Computed values

| Compound | Case | Method | Remark | Result |
|---|---|---|---|---|
| all-amorphous HfO2-on-In3GaZn2O8 stack | O atom (bonded to 3 Hf at 1.99 to 2.61 Å and 1 Ag at 2.35 Å; bonded to the added Ag; 1.2 Å into the amorphous HfO2 from the interface) at interstitial Ag (charge +1; 0.5 Å into the amorphous In3GaZn2O8 from the interface) in a stack | HSE06 ΔSCF | atoms' shifts narrowly missed their lab check; one small model of the interface; includes a wider rearrangement of the stack; atoms move off their sites | core-level O 1s binding-energy shift (relative to the mean line inside the amorphous HfO2 without the defect) 0.16 eV |
| amorphous In-Ga-O with In:Ga = 2:1 | O atom (of those within 4 Å) whose 1s level changes most at interstitial H (charge -1) | HSE06 ΔSCF on r2SCAN geometries | not checked against measurements; a learned potential made the glass; without the cell's charged background, about 0.2 eV higher per unit of positive charge; some sites aren't minima in HSE06; some sites include a lasting rearrangement of the glass; most sites probably have a lower form | core-level O 1s binding-energy shift (relative to its element's mean in the defect-free film, mean over the 6 sites where it's bonded to 3 In and 1 Ga) -0.14 eV; core-level O 1s binding-energy shift (relative to its element's mean in the defect-free film, mean over the 4 sites where it's bonded to 4 In) -0.35 eV |
| bare Ge(100), with buckled dimers (p(2×2)) | O atom (bonded to C, and to Ge of the surface) of intact adsorbed CF3COOH, coverage 0.78 per nm² | PBEsol ΔSCF on r2SCAN+rVV10 geometries | not checked against measurements | core-level O 1s binding-energy shift (relative to O bonded to C in gaseous CF3COOH) -3.70 eV |
| TiN(001)–amorphous HfO2–TiN(001) junction | O atom (bonded to 3 Hf at 2.04 to 2.28 Å; 3.4 Å from the defect's centre; 5.2 Å into the amorphous HfO2 from the electrode's outer plane) at N on O's site (2.4 Å into the amorphous HfO2 from the electrode's outer plane) in a stack | LAK ΔSCF on r2SCAN geometries | atoms' shifts narrowly missed their lab check; one small model of the interface; the stack has a lower, rebuilt form; includes a wider rearrangement of the stack | core-level O 1s binding-energy shift (relative to the same atom without the defect) 0.51 eV |